1. tetragonal Hf₃Ge(100) deposited on L12 NbRh₃(100): r2SCAN+rVV10 work of separation 4.75 J/m^2, shortest nearest-neighbour distance across the interface 2.44 Å, V_CPD -0.96 eV
2. face-centered cubic Ag(100) deposited on trigonal ThCu₂P₂(0001): r2SCAN+rVV10 (remark: this method failed a lab check: work of separation) work of separation 1.50 J/m^2
3. W(110) on Li3PO4(110) (lithiophosphate structure): r2SCAN+rVV10 (remark: this method failed a lab check: a work of adhesion's change between two substrates) work of separation 0.59 J/m^2, work of adhesion (capped at twice the metal surface energy) 0.59 J/m^2, θc 148 deg
4. 3R-CuCrO₂(01-12) deposited on cubic GaAs(110): r2SCAN+rVV10 work of separation 0.63 J/m^2, shortest nearest-neighbour distance across the interface 2.05 Å, interface dipole Δ -0.29 eV